Q: What does optB88-vdW//r2SCAN+rVV10 give for the reaction C7H18NO2Si* → C3H8N* + C4H10O2Si* at a full inhibitor layer of (3-aminopropyl)triethoxysilane (bound by APTES → SiC7H18NO2* + C2H5O*; 1.3 per nm²) on W(110) (clean surface) (1.48 nm² supercell) (remark: r2SCAN+rVV10 missed its lab check on layers' densities and losses; the products may lie far above their lowest places)?
A: The E_rxn, adsorbed final state is 0.22 eV.